First-principles data

hybrid DFT (HSE06) predicts that a Ge substitutional on Bi in Na2TaBiO6 (space group No. 146) (1 out of 4) has a computed widest gap near the Fermi level of 2.116 eV and a computed gap between filled and empty levels of 0.000 eV.
rev-vdW-DF2 gives magnesium indium selenide (space group No. 111) a computed widest gap near the Fermi level of 1.032 eV and a computed gap between filled and empty levels of 1.032 eV.
r2SCAN+rVV10 predicts that the (110) surface of Fr2NiCl6 (space group Fm-3m) (10.9 Å film) has an electron affinity of 6.14 eV.
DFT (r2SCAN) predicts that a Br substitutional on B in AlB2-type vanadium diboride (1 out of 16) has a mean distance from the doped site to its 3 nearest neighbours of 2.418 Å and a change in volume per atom of 14.04 %.
DFT (r2SCAN) predicts that In3GaSb2Bi2 (space group No. 5) has a formation energy of -0.15 eV/atom.
hybrid DFT (HSE06) gives NaRaIrH6 (space group No. 216) an electron effective mass of 0.69 m_e.
hybrid DFT (HSE06) predicts that nickel monoboride (space group No. 15) has a density of states within about 0.4 eV of the Fermi level of 0.357 states/eV per atom.
HISS gives a nanosheet of Sb2SeTe2 an ionization potential of 5.62 eV.
DFT (PBEsol) predicts that the (110) surface of Ga2SnTe (space group No. 122) (13.1 Å thin film) has a surface energy of 0.49 J/m2.
DFT (r2SCAN) gives the (100) surface of La4InTe3 (space group No. 139) (16.0 Å thin film) a surface energy of 0.52 J/m2.
PET-OMAD-S (machine-learned potential) gives the (010) surface of Ba2PtAuAl4 (space group No. 38) (6.4 Å thin film) a surface energy of 0.97 J/m2.
DFT (r2SCAN) predicts that Cs2ThBrI5 (space group No. 107) has a lattice constant a of 8.604 Å and a lattice constant c of 11.84 Å.
r2SCAN+rVV10 predicts that the (001) surface of NiTi2O5 (space group No. 63) (14.8 Å thin film) has an ionization potential of 5.04 eV.
MS0 predicts that Ba2Pt2Au2BiAsSb2 (space group Pm) has a formation energy of -0.79 eV/atom.
r2SCAN+SOC gives Mo2Al (space group No. 164) a density of states within about 0.4 eV of the Fermi level of 0.470 states/eV per atom.
PET-OMat-S (machine-learned potential) predicts that TiRu2NiAlSi (space group I4mm) has a shear modulus (Hill average) of 91.14 GPa, a Young's modulus (Hill average) of 237.7 GPa, a highest zone-centre vibration of the computed cell of 410.9 cm⁻¹, an energy of mixing from TiRu2NiAl2 and TiRu2NiSi2 in the P4mm structure of -28.93 meV/atom, a Poisson's ratio (Hill average) of 0.304 and a longitudinal speed of sound in a polycrystal of 6.502 km/s.
DFT (PBEsol) predicts that RbCl2F (space group No. 8) (remark: doubtful) has a hole mass (harmonic mean over directions) of 4.198 m_e.
hybrid DFT (HSE06) predicts that Pb4SnS3Se2 (space group No. 8) has a formation energy of -0.54 eV/atom.
hybrid DFT (HSE06) predicts that an Ag substitutional on Cu in La5CuBi3 (space group No. 193) (1 out of 4) has a density of states within about 0.4 eV of the Fermi level of 0.829 states/eV per atom.
PBEsol+DMFT predicts that a Fe substitutional on Co in double perovskite Sr2CoTeO6 (1 out of 4) has a largest lasting moment of a d shell in the paramagnet of 3.791 μB and a largest instantaneous moment of a d shell of 3.819 μB.
DFT (r2SCAN) gives neutral antisite La on the Cu sublattice (8-fold site) in LaCu4Ga6 (space group No. 187) (33-site supercell) a mean outward shift of the defect site's first shell of neighbours of 0.287 Å and a largest shift of a host atom of 0.785 Å.
r2SCAN+rVV10 gives the (11-20) surface of MgZn3Te4 (space group P3m1) (4.3 Å film) an ionization potential of 5.98 eV.
rev-vdW-DF2 predicts that a Cu substitutional on Ir in BaIr2 (space group No. 212) (1 out of 16) has a density of states within about 0.4 eV of the Fermi level of 0.614 states/eV per atom.
r2SCAN+D3(BJ)-ATM gives the (010) surface of ordered Mg0.5Zn0.5S (space group No. 62) (9.1 Å thin film) a computed band gap of 2.94 eV.